Relaxed structures from a DFT study of Mo on Ti's site at the prismatic ⟨a⟩ edge dislocation in Ti (P63/mmc)

They can include metastable forms and reference structures, such as a clean host or a free molecule. Learned potentials proposed many of the starting structures, and made any amorphous part.

The defect in the dipole's cell (MoTi647), relaxed in PBEsol with the first 422 atoms held:
648
Lattice="39.0903 0 0 1.3669 30.2865 0 0 0 9.1859" pbc="T T T"
Ti 32.385 1.411 0.001
Ti 35.373 1.464 0.001
Ti 38.375 1.549 0.001
Ti 2.349 1.72 0.001
Ti 17.387 1.731 0.001
Ti 5.351 1.794 0.001
Ti 8.366 1.8 0.001
Ti 11.387 1.804 0.001
Ti 14.396 1.802 0.001
Ti 24.913 3.932 0.001
Ti 27.893 3.876 0.001
Ti 30.874 3.868 0.001
Ti 33.861 3.909 0.001
Ti 21.937 4.013 0.001
Ti 36.849 3.979 0.001
Ti 0.764 4.079 0.001
Ti 18.945 4.115 0.001
Ti 3.854 4.269 0.001
Ti 6.862 4.295 0.001
Ti 9.87 4.295 0.001
Ti 12.877 4.305 0.001
Ti 15.878 4.289 0.001
Ti 26.432 6.398 0.001
Ti 29.382 6.362 0.001
Ti 32.337 6.375 0.001
Ti 35.302 6.436 0.001
Ti 23.477 6.478 0.001
Ti 38.282 6.525 0.001
Ti 2.228 6.642 0.002
Ti 20.506 6.574 0.001
Ti 17.483 6.685 0.001
Ti 5.391 6.898 0.001
Ti 8.375 6.884 0.002
Ti 11.351 6.891 0.001
Ti 14.333 6.92 0.001
Ti 27.943 8.894 0.002
Ti 30.827 8.877 0.002
Ti 33.71 8.913 0.002
Ti 25.071 8.961 0.001
Ti 36.578 9 0.001
Ti 22.211 9.059 0.001
Ti 39.423 9.109 0.001
Ti 19.377 9.171 0.001
Ti 3.113 9.296 0.001
Ti 16.602 9.344 0.001
Ti 5.839 9.607 0.001
Ti 8.523 9.632 0
Ti 11.192 9.638 0.001
Ti 13.875 9.627 0
Ti 32.224 11.43 0.001
Ti 35.054 11.508 0.001
Ti 37.869 11.627 0.001
Ti 20.923 11.703 0.001
Ti 1.561 11.802 0.001
Ti 18.141 11.864 0.001
Ti 4.327 12.024 0.001
Ti 15.372 12.058 0
Ti 7.117 12.158 0
Ti 9.85 12.176 0
Ti 12.583 12.172 0
Ti 36.386 14.142 0.001
Ti 39.161 14.312 0.001
Ti 2.85 14.49 0
Ti 16.836 14.532 0
Ti 5.649 14.619 0
Ti 14.035 14.642 0
Ti 8.451 14.713 0
Ti 11.234 14.721 0
Ti 37.693 16.821 0.001
Ti 1.383 16.986 0.001
Ti 4.19 17.102 0
Ti 15.478 17.134 0
Ti 7.008 17.199 0
Ti 12.66 17.216 0
Ti 9.834 17.254 0
Ti 38.987 19.47 0.001
Ti 2.712 19.585 0
Ti 5.546 19.679 0
Ti 8.393 19.742 0
Ti 14.098 19.705 0
Ti 11.25 19.751 0
Ti 1.205 22.046 0.001
Ti 4.048 22.139 0
Ti 6.919 22.209 0
Ti 9.806 22.24 0
Ti 12.693 22.23 0
Ti 38.474 24.483 0.001
Ti 2.381 24.583 0.001
Ti 5.343 24.656 0.001
Ti 8.299 24.703 0.001
Ti 11.252 24.716 0.001
Ti 14.201 24.69 0
Ti 39.858 26.967 0.001
Ti 3.774 27.076 0.001
Ti 6.763 27.138 0.001
Ti 15.732 27.129 0.001
Ti 9.754 27.17 0.001
Ti 12.748 27.167 0.001
Ti 38.268 29.313 0.001
Ti 2.236 29.48 0.001
Ti 5.241 29.573 0.001
Ti 8.236 29.614 0.001
Ti 11.249 29.623 0.001
Ti 14.257 29.614 0.001
Ti 17.243 29.571 0.001
Ti 33.896 0.686 2.298
Ti 36.899 0.769 2.298
Ti 0.867 0.935 2.298
Ti 3.864 1.004 2.298
Ti 6.856 1.041 2.298
Ti 9.875 1.048 2.298
Ti 12.889 1.037 2.298
Ti 15.872 0.995 2.297
Ti 26.385 3.129 2.298
Ti 29.379 3.104 2.298
Ti 32.376 3.125 2.298
Ti 23.403 3.187 2.298
Ti 35.368 3.178 2.298
Ti 20.412 3.292 2.297
Ti 38.373 3.281 2.298
Ti 2.346 3.454 2.298
Ti 5.339 3.489 2.298
Ti 8.357 3.471 2.298
Ti 11.383 3.473 2.298
Ti 14.395 3.491 2.297
Ti 17.376 3.454 2.297
Ti 24.949 5.619 2.298
Ti 27.9 5.572 2.298
Ti 30.854 5.567 2.298
Ti 33.814 5.604 2.298
Ti 22 5.694 2.297
Ti 36.776 5.669 2.298
Ti 0.678 5.772 2.298
Ti 19.022 5.796 2.297
Ti 3.771 5.925 2.298
Ti 6.843 5.861 2.298
Ti 9.865 5.852 2.298
Ti 12.887 5.869 2.298
Ti 15.95 5.94 2.297
Ti 29.377 8.042 2.298
Ti 23.627 8.146 2.298
Ti 26.494 8.072 2.298
Ti 32.266 8.056 2.298
Ti 35.148 8.111 2.298
Ti 20.787 8.239 2.297
Ti 38.002 8.199 2.298
Ti 1.756 8.311 2.298
Ti 7.156 8.42 2.299
Ti 9.861 8.409 2.297
Ti 12.566 8.43 2.298
Ti 17.958 8.35 2.297
Ti 4.507 8.522 2.297
Ti 15.214 8.545 2.297
Ti 30.805 10.533 2.298
Ti 33.66 10.571 2.298
Ti 22.278 10.708 2.297
Ti 36.501 10.655 2.298
Ti 19.467 10.822 2.297
Ti 39.325 10.765 2.298
Ti 3.027 10.933 2.298
Ti 8.491 11.031 2.296
Ti 11.216 11.036 2.297
Ti 16.682 10.976 2.297
Ti 5.783 11.106 2.297
Ti 13.925 11.126 2.296
Ti 35.032 13.135 2.298
Ti 37.844 13.247 2.298
Ti 1.539 13.408 2.297
Ti 18.159 13.468 2.297
Ti 4.312 13.583 2.297
Ti 15.382 13.616 2.296
Ti 7.101 13.678 2.296
Ti 9.845 13.676 2.296
Ti 12.59 13.691 2.296
Ti 39.16 15.911 2.297
Ti 2.842 16.089 2.297
Ti 16.836 16.133 2.297
Ti 5.642 16.208 2.297
Ti 14.029 16.231 2.296
Ti 8.444 16.283 2.297
Ti 11.225 16.29 2.296
Ti 1.352 18.601 2.297
Ti 4.16 18.729 2.297
Ti 6.988 18.82 2.297
Ti 12.653 18.835 2.297
Ti 15.484 18.76 2.297
Ti 9.82 18.866 2.297
Ti 38.881 21.12 2.297
Ti 2.621 21.239 2.297
Ti 5.482 21.335 2.297
Ti 8.358 21.395 2.297
Ti 11.242 21.402 2.297
Ti 14.12 21.357 2.297
Ti 39.953 23.716 2.297
Ti 3.851 23.811 2.297
Ti 6.816 23.886 2.297
Ti 9.772 23.919 2.297
Ti 12.721 23.905 2.297
Ti 38.375 26.168 2.297
Ti 2.291 26.268 2.297
Ti 5.279 26.346 2.297
Ti 8.265 26.399 2.297
Ti 11.247 26.414 2.297
Ti 14.226 26.38 2.297
Ti 36.784 28.528 2.297
Ti 39.85 28.698 2.297
Ti 3.764 28.789 2.297
Ti 6.75 28.849 2.297
Ti 15.731 28.833 2.297
Ti 9.744 28.885 2.297
Ti 12.745 28.879 2.297
Ti 32.385 1.41 4.594
Ti 35.373 1.464 4.594
Ti 38.375 1.549 4.594
Ti 2.349 1.72 4.594
Ti 17.387 1.73 4.594
Ti 5.351 1.794 4.594
Ti 8.366 1.8 4.594
Ti 11.387 1.803 4.594
Ti 14.396 1.802 4.594
Ti 24.913 3.932 4.594
Ti 27.893 3.875 4.594
Ti 30.874 3.868 4.594
Ti 33.861 3.909 4.594
Ti 21.937 4.013 4.594
Ti 36.849 3.979 4.594
Ti 0.764 4.079 4.594
Ti 18.945 4.115 4.594
Ti 3.854 4.269 4.594
Ti 6.862 4.295 4.594
Ti 9.87 4.295 4.594
Ti 12.877 4.305 4.594
Ti 15.878 4.289 4.594
Ti 26.432 6.398 4.594
Ti 29.382 6.362 4.594
Ti 32.337 6.375 4.594
Ti 35.302 6.436 4.594
Ti 23.477 6.478 4.594
Ti 38.282 6.525 4.594
Ti 2.228 6.642 4.595
Ti 20.506 6.574 4.594
Ti 17.483 6.685 4.594
Ti 5.39 6.898 4.594
Ti 8.375 6.884 4.595
Ti 11.351 6.89 4.594
Ti 14.332 6.92 4.594
Ti 27.943 8.894 4.594
Ti 30.827 8.877 4.595
Ti 33.71 8.913 4.595
Ti 25.071 8.961 4.594
Ti 36.578 9 4.594
Ti 22.211 9.059 4.594
Ti 39.423 9.109 4.594
Ti 19.377 9.171 4.594
Ti 3.113 9.296 4.594
Ti 16.602 9.344 4.594
Ti 5.839 9.607 4.594
Ti 8.523 9.632 4.593
Ti 11.192 9.638 4.594
Ti 13.875 9.628 4.593
Ti 32.224 11.43 4.594
Ti 35.054 11.508 4.594
Ti 37.869 11.626 4.594
Ti 20.923 11.703 4.594
Ti 1.561 11.802 4.594
Ti 18.142 11.864 4.594
Ti 4.327 12.024 4.593
Ti 15.372 12.058 4.593
Ti 7.117 12.158 4.593
Ti 9.85 12.176 4.593
Ti 12.583 12.172 4.593
Ti 36.386 14.142 4.594
Ti 39.161 14.313 4.594
Ti 2.85 14.49 4.593
Ti 16.836 14.532 4.593
Ti 5.649 14.619 4.593
Ti 14.035 14.642 4.593
Ti 8.451 14.714 4.593
Ti 11.234 14.721 4.593
Ti 37.693 16.821 4.594
Ti 1.383 16.986 4.594
Ti 4.19 17.102 4.593
Ti 15.478 17.134 4.593
Ti 7.008 17.199 4.593
Ti 12.66 17.216 4.593
Ti 9.834 17.254 4.593
Ti 38.987 19.47 4.594
Ti 2.712 19.585 4.593
Ti 5.546 19.679 4.593
Ti 8.393 19.742 4.593
Ti 14.098 19.705 4.593
Ti 11.25 19.751 4.593
Ti 1.205 22.046 4.594
Ti 4.048 22.139 4.593
Ti 6.919 22.209 4.593
Ti 9.806 22.24 4.593
Ti 12.693 22.23 4.593
Ti 38.474 24.483 4.594
Ti 2.381 24.582 4.593
Ti 5.343 24.656 4.594
Ti 8.299 24.703 4.593
Ti 11.252 24.716 4.593
Ti 14.201 24.69 4.593
Ti 39.858 26.967 4.594
Ti 3.774 27.076 4.594
Ti 6.763 27.138 4.594
Ti 15.732 27.129 4.594
Ti 9.754 27.17 4.594
Ti 12.748 27.167 4.594
Ti 38.268 29.313 4.594
Ti 2.236 29.48 4.594
Ti 5.241 29.573 4.594
Ti 8.236 29.614 4.594
Ti 11.249 29.623 4.594
Ti 14.257 29.615 4.594
Ti 17.243 29.571 4.594
Ti 33.896 0.685 6.891
Ti 36.899 0.769 6.89
Ti 0.867 0.935 6.891
Ti 3.864 1.004 6.89
Ti 6.856 1.041 6.891
Ti 9.875 1.048 6.891
Ti 12.889 1.037 6.89
Ti 15.872 0.995 6.89
Ti 26.385 3.129 6.891
Ti 29.379 3.104 6.891
Ti 32.376 3.125 6.891
Ti 23.403 3.187 6.89
Ti 35.368 3.178 6.891
Ti 20.412 3.292 6.89
Ti 38.373 3.281 6.891
Ti 2.346 3.454 6.891
Ti 5.339 3.489 6.891
Ti 8.357 3.471 6.891
Ti 11.383 3.473 6.891
Ti 14.395 3.491 6.89
Ti 17.376 3.454 6.89
Ti 24.949 5.619 6.891
Ti 27.901 5.572 6.891
Ti 30.854 5.567 6.891
Ti 33.814 5.604 6.891
Ti 22 5.694 6.89
Ti 36.776 5.669 6.891
Ti 0.678 5.773 6.891
Ti 19.022 5.796 6.89
Ti 3.771 5.925 6.891
Ti 6.843 5.861 6.89
Ti 9.865 5.852 6.891
Ti 12.887 5.869 6.891
Ti 15.95 5.94 6.89
Ti 29.377 8.042 6.891
Ti 23.627 8.146 6.891
Ti 26.494 8.072 6.891
Ti 32.266 8.056 6.891
Ti 35.148 8.111 6.891
Ti 20.787 8.239 6.89
Ti 38.002 8.199 6.891
Ti 1.756 8.311 6.891
Ti 7.156 8.42 6.893
Ti 9.861 8.409 6.89
Ti 12.566 8.43 6.89
Ti 17.958 8.35 6.89
Ti 4.507 8.522 6.89
Ti 15.214 8.545 6.89
Ti 30.805 10.533 6.891
Ti 33.66 10.571 6.891
Ti 22.278 10.708 6.89
Ti 36.501 10.655 6.891
Ti 19.467 10.822 6.89
Ti 39.325 10.765 6.891
Ti 3.027 10.933 6.891
Ti 8.491 11.031 6.889
Ti 11.216 11.037 6.89
Ti 16.682 10.977 6.89
Ti 5.783 11.106 6.89
Ti 13.925 11.126 6.889
Ti 35.033 13.135 6.891
Ti 37.844 13.247 6.891
Ti 1.539 13.408 6.89
Ti 18.159 13.468 6.89
Ti 4.312 13.583 6.89
Ti 15.382 13.616 6.889
Ti 7.101 13.678 6.889
Ti 9.845 13.676 6.89
Ti 12.59 13.691 6.889
Ti 39.16 15.911 6.89
Ti 2.842 16.089 6.89
Ti 16.835 16.133 6.89
Ti 5.642 16.209 6.89
Ti 14.029 16.231 6.89
Ti 8.444 16.283 6.89
Ti 11.226 16.29 6.89
Ti 1.352 18.601 6.89
Ti 4.16 18.729 6.89
Ti 6.988 18.82 6.89
Ti 12.653 18.835 6.89
Ti 15.484 18.76 6.89
Ti 9.82 18.866 6.89
Ti 38.881 21.12 6.891
Ti 2.621 21.239 6.89
Ti 5.482 21.335 6.89
Ti 8.358 21.395 6.89
Ti 11.242 21.402 6.89
Ti 14.12 21.357 6.89
Ti 39.953 23.716 6.89
Ti 3.851 23.811 6.89
Ti 6.816 23.886 6.89
Ti 9.772 23.919 6.89
Ti 12.721 23.905 6.89
Ti 38.375 26.168 6.89
Ti 2.291 26.268 6.89
Ti 5.279 26.346 6.89
Ti 8.265 26.399 6.89
Ti 11.247 26.414 6.89
Ti 14.226 26.38 6.89
Ti 36.784 28.528 6.89
Ti 39.85 28.698 6.89
Ti 3.764 28.789 6.89
Ti 6.75 28.849 6.89
Ti 15.731 28.832 6.89
Ti 9.744 28.885 6.89
Ti 12.745 28.879 6.89
Ti 26.389 1.42 0.001
Ti 29.386 1.386 0.001
Ti 23.408 1.485 0.001
Ti 20.421 1.574 0.001
Ti 29.387 11.416 0.001
Ti 26.556 11.476 0.001
Ti 23.727 11.573 0.001
Ti 27.994 14.005 0.001
Ti 30.787 13.973 0.001
Ti 33.583 14.035 0.001
Ti 25.19 14.087 0.001
Ti 22.403 14.231 0.001
Ti 19.622 14.389 0.001
Ti 26.651 16.607 0.001
Ti 29.381 16.575 0.001
Ti 32.128 16.587 0.001
Ti 34.921 16.66 0.001
Ti 23.862 16.752 0.001
Ti 21.082 16.904 0.001
Ti 18.29 17.035 0.001
Ti 25.319 19.197 0.001
Ti 30.741 19.239 0.001
Ti 33.455 19.155 0.001
Ti 27.978 19.329 0.001
Ti 36.203 19.308 0.001
Ti 22.581 19.39 0.001
Ti 19.769 19.533 0.001
Ti 16.936 19.625 0.001
Ti 34.733 21.743 0.002
Ti 32.088 21.849 0
Ti 24.188 21.908 0
Mo 26.829 21.946 0.001
Ti 29.39 21.867 0.001
Ti 37.464 21.934 0.001
Ti 21.288 22.005 0.001
Ti 18.444 22.093 0.001
Ti 15.575 22.176 0
Ti 26.1 24.338 0.001
Ti 35.34 24.344 0.001
Ti 23.084 24.424 0.001
Ti 29.195 24.412 0.001
Ti 32.267 24.411 0.001
Ti 20.103 24.545 0.001
Ti 17.147 24.626 0.001
Ti 24.722 26.824 0.001
Ti 27.716 26.787 0.001
Ti 30.742 26.787 0.001
Ti 33.789 26.779 0.001
Ti 36.791 26.79 0.001
Ti 21.698 26.94 0.001
Ti 18.71 27.054 0.001
Ti 29.239 29.228 0.001
Ti 32.266 29.216 0.001
Ti 23.259 29.329 0.001
Ti 26.235 29.266 0.001
Ti 35.269 29.251 0.001
Ti 20.235 29.473 0.001
Ti 24.875 0.687 2.298
Ti 27.874 0.657 2.298
Ti 30.892 0.653 2.296
Ti 21.881 0.768 2.297
Ti 18.855 0.917 2.298
Ti 27.949 10.546 2.298
Ti 25.106 10.612 2.296
Ti 29.377 13.03 2.297
Ti 26.55 13.095 2.298
Ti 32.211 13.052 2.298
Ti 23.737 13.195 2.298
Ti 20.939 13.323 2.296
Ti 30.779 15.544 2.293
Ti 27.985 15.576 2.305
Ti 33.58 15.622 2.293
Ti 25.182 15.68 2.289
Ti 36.378 15.74 2.297
Ti 22.399 15.838 2.297
Ti 19.622 15.998 2.299
Ti 26.649 18.138 2.295
Ti 29.392 18.08 2.275
Ti 32.122 18.094 2.296
Ti 34.903 18.205 2.298
Ti 23.883 18.349 2.309
Ti 37.666 18.415 2.297
Ti 21.116 18.528 2.296
Ti 18.314 18.66 2.295
Ti 30.748 20.629 2.297
Ti 33.409 20.632 2.295
Ti 25.491 20.845 2.26
Ti 36.12 20.922 2.298
Ti 22.708 21.054 2.276
Ti 19.868 21.177 2.297
Ti 17 21.276 2.297
Ti 27.75 23.318 2.261
Ti 30.759 23.389 2.291
Ti 33.738 23.356 2.296
Ti 24.644 23.534 2.324
Ti 36.906 23.605 2.297
Ti 21.607 23.662 2.3
Ti 15.667 23.846 2.297
Ti 18.624 23.76 2.296
Ti 26.248 25.984 2.302
Ti 29.24 25.971 2.3
Ti 32.264 25.98 2.295
Ti 35.275 25.988 2.297
Ti 23.188 26.108 2.293
Ti 20.179 26.225 2.3
Ti 17.2 26.311 2.297
Ti 24.73 28.521 2.303
Ti 27.73 28.475 2.294
Ti 30.749 28.471 2.296
Ti 33.778 28.473 2.298
Ti 21.7 28.661 2.297
Ti 18.706 28.762 2.297
Ti 28.107 20.584 2.375
Ti 26.39 1.421 4.594
Ti 29.388 1.388 4.594
Ti 23.408 1.481 4.594
Ti 20.422 1.574 4.594
Ti 29.388 11.415 4.594
Ti 26.553 11.473 4.594
Ti 23.729 11.571 4.594
Ti 27.996 13.992 4.594
Ti 30.786 13.973 4.594
Ti 33.587 14.036 4.594
Ti 25.189 14.094 4.594
Ti 22.399 14.229 4.594
Ti 19.623 14.386 4.594
Ti 26.623 16.596 4.594
Ti 29.414 16.566 4.594
Ti 32.142 16.569 4.594
Ti 23.867 16.748 4.594
Ti 34.921 16.656 4.594
Ti 21.089 16.91 4.594
Ti 18.288 17.035 4.594
Ti 28.06 19.078 4.594
Ti 30.743 19.237 4.594
Ti 33.456 19.157 4.593
Ti 25.355 19.268 4.594
Ti 36.205 19.305 4.594
Ti 22.56 19.417 4.594
Ti 19.756 19.523 4.594
Ti 16.935 19.624 4.594
Ti 26.778 21.739 4.593
Ti 34.733 21.74 4.595
Ti 24.09 21.848 4.593
Ti 29.415 21.861 4.593
Ti 32.097 21.86 4.593
Ti 37.464 21.935 4.594
Ti 21.289 21.99 4.594
Ti 18.44 22.093 4.594
Ti 15.574 22.175 4.593
Ti 35.339 24.341 4.594
Ti 23.081 24.442 4.594
Ti 26.218 24.358 4.594
Ti 29.238 24.416 4.594
Ti 32.272 24.417 4.594
Ti 20.097 24.54 4.594
Ti 17.148 24.627 4.593
Ti 24.731 26.791 4.594
Ti 27.732 26.797 4.594
Ti 30.756 26.798 4.594
Ti 33.79 26.78 4.594
Ti 36.791 26.79 4.594
Ti 21.712 26.939 4.594
Ti 18.709 27.056 4.594
Ti 29.244 29.23 4.594
Ti 32.267 29.222 4.594
Ti 23.257 29.328 4.594
Ti 26.247 29.262 4.594
Ti 35.272 29.252 4.594
Ti 20.236 29.469 4.594
Ti 28.107 20.584 6.813
Ti 24.875 0.687 6.89
Ti 27.874 0.657 6.891
Ti 30.892 0.653 6.892
Ti 21.881 0.768 6.891
Ti 18.855 0.917 6.89
Ti 27.949 10.546 6.89
Ti 25.106 10.612 6.891
Ti 29.377 13.03 6.892
Ti 26.55 13.095 6.89
Ti 32.212 13.052 6.89
Ti 23.737 13.195 6.889
Ti 20.939 13.323 6.891
Ti 30.779 15.544 6.895
Ti 27.986 15.576 6.883
Ti 33.58 15.622 6.895
Ti 25.182 15.68 6.899
Ti 36.379 15.74 6.891
Ti 22.399 15.838 6.89
Ti 19.622 15.998 6.887
Ti 26.648 18.138 6.892
Ti 29.392 18.08 6.913
Ti 32.122 18.094 6.891
Ti 34.903 18.205 6.889
Ti 23.883 18.349 6.878
Ti 37.666 18.415 6.891
Ti 21.116 18.528 6.892
Ti 18.314 18.66 6.892
Ti 30.748 20.629 6.891
Ti 33.409 20.632 6.892
Ti 25.491 20.844 6.927
Ti 36.12 20.922 6.89
Ti 22.708 21.054 6.911
Ti 19.868 21.177 6.89
Ti 17 21.276 6.89
Ti 27.75 23.319 6.927
Ti 30.759 23.389 6.896
Ti 33.738 23.356 6.892
Ti 24.644 23.534 6.865
Ti 36.906 23.605 6.89
Ti 21.606 23.662 6.887
Ti 15.667 23.846 6.889
Ti 18.624 23.76 6.891
Ti 26.248 25.984 6.886
Ti 29.24 25.971 6.887
Ti 32.264 25.98 6.893
Ti 35.275 25.988 6.89
Ti 23.188 26.108 6.895
Ti 20.179 26.225 6.887
Ti 17.2 26.31 6.89
Ti 24.73 28.521 6.885
Ti 27.73 28.474 6.894
Ti 30.749 28.471 6.892
Ti 33.778 28.473 6.89
Ti 21.7 28.661 6.891
Ti 18.706 28.761 6.891
